beta-Si₃N₄ (P6₃/m), Ga_{Si} center, on 1 of 12 sublattice sites
functional: LDA
energy of substitution: 3.63 eV

AuCrS2 (R-3m), neutral O interstitial, 28-atom cell, from the pure elements
functional: PBE
energy of formation: 0.99 eV

Se (P3121), P substituting for Se, under -0.8% of biaxial strain in the (0001) plane, 1 in 27
functional: PBE
remark: doubtful
energy of substitution: 0.47 eV

FeAs2 (Pnnm), (100) surface, 7.9 Å film
functional: PBEsol
E_surf: 2.36 J m-2

InAlSb2 (P3m1), Si substituting for Al, under -1.2% of biaxial strain in the (0001) plane, 1 in 9
functional: PBE+D3(BJ)
remark: doubtful: it includes the strain energy of another functional's geometry
energy of substitution: 1.28 eV

SnSi3Ge4 (Amm2)
functional: MACE-MPA-0 (machine-learned potential)
enthalpy of formation: 0.32 eV atom⁻¹

Ba₄ICl₇ (Pm)
functional: LDA
enthalpy of formation: -2.74 eV atom⁻¹

In₄Sb₃As (P-43m)
functional: PBE0
calculated band gap Eg: 0.00 eV

tungsten molybdenum oxide WMoO₆ (Pm), nanosheet, 2-layer
functional: vdW-DF-C09
remark: doubtful
ionisation energy: 7.52 eV

MoReS2Te2 (Imm2), As substituting for Te (next to 2 Mo and 1 Re), 12.5% As
functional: r2SCAN
near-Fermi-level density of states (DOS, window half-width ≈ 0.4 eV): 0.340 states/eV per atom

PtSnS (P213), (001) surface, 6.1 Å film
functional: HSE06
E_vac − E_CBM: 4.42 eV

barium tin fluoride BaSnF₆ (R-3), In_{Sn} center, on 1 of 4 sublattice sites
functional: PBEsol
energy of substitution: 3.93 eV

thallium bismuth selenide TlBiSe₂ (R-3m), Co_{Tl} center, at a (0001) biaxial strain of +2% (ordered structure's axes), site fraction 1/7
functional: HSE06
remark: doubtful: the step to a band edge, which was taken from another method's bands, may not hold here
calculated widest DOS gap near the Fermi level EF: 0.313 eV
calculated occupied-unoccupied gap: 0.313 eV

Fe-Ni compound Fe₂Ni₃ (R-3m)
functional: MACE-MPA-0 (machine-learned potential)
GH: 76.08 GPa
Hill-averaged Young's modulus: 199.5 GPa
VRH Poisson's ratio: 0.311
polycrystalline P-wave velocity: 5.737 km/s
polycrystalline transverse sound velocity: 3.004 km/s
Debye temperature ΘD from the average sound velocity: 445.3 K

HfS2 (I-42d), (110) surface, 7.8 Å film
functional: PBE
remark: doubtful: the cells may differ in a second way, such as a distortion that only some of them made, so their differences needn't come from the stated change
average nearest-neighbor distance: 2.410 angstrom
separation of the film's two opposite outermost atomic planes: 5.873 angstrom
min. internuclear distance: 2.355 angstrom

chromium manganese arsenide CrMnAs₂, thin (010)-oriented layer, ~12 Å thick, indexed on the ordered crystal's axes
functional: PBEsol
near-Fermi-level density of states (DOS, window half-width ≈ 0.2 eV): 0.702 states/eV per atom
spin polarization near the Fermi level: -0.36 %
maximum site-projected spin moment: 2.549 Bohr magnetons

M-type TaLuO₄ (010) surface, 10.9 Å slab
functional: PBE
E_surf: 1.32 J m-2

cobalt tungsten phosphide CoWP (Pnma), (001) face, 6.7 Å slab
functional: r2SCAN
work function Φ: 4.25 eV

W₂GeSi₃ (P2/m)
functional: r2SCAN
cell length a: 4.564 angstrom
cell length b: 4.585 angstrom
unit cell dimension c: 7.936 angstrom

HfSTe, vanadium substituting for hafnium in a sheet, in-plane strain εxx = εyy = +2%, 25% V
functional: PBE
remark: doubtful: the moment doesn't fit the electron count, so bands are partly filled on this k-mesh
total magnetization of the cell: 1.25 Bohr magnetons
maximum site-projected spin moment: 1.491 Bohr magnetons

Al₂CS (R3m), N_{C} center, at a (0001) biaxial strain of -2% (ordered structure's axes), site fraction 1/7
functional: LDA
calculated widest DOS gap near the Fermi level EF: 0.959 eV
calculated occupied-unoccupied gap: 0.000 eV

magnesium cadmium oxide MgCdO₂ (P4/mmm), (110) face, 11.5 Å slab
functional: PET-OMAD-S (machine-learned potential)
E_surf: 0.56 J m-2

NbAsP (100) surface (C2/m), 4.0 Å slab
functional: PBE
work function Φ: 4.36 eV

Y-Pt-Zn compound Y₂PtZn (P4/mmm), (110) face, 5.0 Å slab
functional: PBE
near-Fermi-level density of states (DOS, window half-width ≈ 0.2 eV): 0.951 states/eV per atom